DFT-PBEsol predicts that Fe5RuPd4 (space group No. 65) (-3% (100) biaxial strain) has a net magnetization of 1.46 Bohr magnetons per atom.
DFT-HSE06 predicts that SrVNiAs2 (space group No. 119) has a net magnetization of 0.22 Bohr magnetons per atom.
r²SCAN+rVV10 gives Ru2CoAl2 (space group No. 139) a net magnetization of 0.63 Bohr magnetons per atom.
DFT-PBEsol gives CaFeOTe (space group P21/m) (-1% biaxial strain in the (001) plane) a net magnetization of 0.00 Bohr magnetons per atom.
DFT-PBEsol gives Ce2HfN2S2 (space group No. 139) a net magnetization of 0.27 Bohr magnetons per atom.
SCAN predicts that Cs2KTiF6 (space group No. 225) has a net magnetization of 0.10 Bohr magnetons per atom.
LDA+U+SOC gives KGdSeS (space group No. 10) a net magnetization of 1.74 Bohr magnetons per atom.
N12 predicts that Fe7Co5PdNi (space group No. 99) has a net magnetization of 1.97 Bohr magnetons per atom.
mBEEF gives Fe10Ga5Sn (space group Immm) a net magnetization of 1.57 Bohr magnetons per atom.
DFT-PBEsol predicts that Sr2CrNbO6 (space group C2/m) (spins alternating (010) planes) has a net magnetization of 0.00 Bohr magnetons per atom.
DFT-PBEsol predicts that weberite-type Na2NiCrF7 (-1% (001) biaxial strain) has a net magnetization of 0.45 Bohr magnetons per atom.
DFT-r2SCAN predicts that Cd5NiO6 (space group P31m) has a net magnetization of 0.19 Bohr magnetons per atom.
PBEsol+SOC gives L12 Fe3Pt (moments aligned in the same direction) a net magnetization of 2.01 Bohr magnetons per atom. Measurements on Fe3Pt (Cu3Au type, Pm-3m) find a saturation moment per atom of 2.24 μB (0 K, ordered state).
DFT-r2SCAN predicts that NbCo2 (space group No. 194) (uniaxial strain ∥ [0001]: -1.5%, transverse dimensions constant) has a net magnetization of 0.81 Bohr magnetons per atom.
TM predicts that a two-dimensional crystal of americium oxybromide (+0.75% in-plane biaxial strain) has a net magnetization of 2.00 Bohr magnetons per atom.
optB88-vdW predicts that RhCo2Ir2Al5 (space group No. 123) has a net magnetization of 0.06 Bohr magnetons per atom.
DFT-PBEsol gives FeCo9Pt2 (space group No. 156) (+3% (11-20) biaxial strain) a net magnetization of 1.55 Bohr magnetons per atom.
vdW-DF-cx gives Fe3Ni (space group No. 123) a net magnetization of 2.09 Bohr magnetons per atom.
DFT-r2SCAN predicts that Ti2Cr2AlC3 (space group P63/mmc) has a net magnetization of 0.44 Bohr magnetons per atom.
DFT (LDA) predicts that ZrMnPt2 (space group No. 119) (magnetic ordering: UUD) has a net magnetization of 0.28 Bohr magnetons per atom.
DFT-HSE06 predicts that CrCd3Te4 (space group No. 215) (in the CrCu3Te4 lattice) has a net magnetization of 0.50 Bohr magnetons per atom.
DFT-r2SCAN gives Nb3VAs4Te4 (space group No. 5) (at a pressure of 6 GPa) a net magnetization of 0.18 Bohr magnetons per atom.
DFT-HSE06 predicts that NiPd3 (space group No. 65) (in the PtPd3 lattice) has a net magnetization of 0.56 Bohr magnetons per atom.
DFT (LDA) gives Ni5Ag3 (space group Fmmm) a net magnetization of 0.27 Bohr magnetons per atom.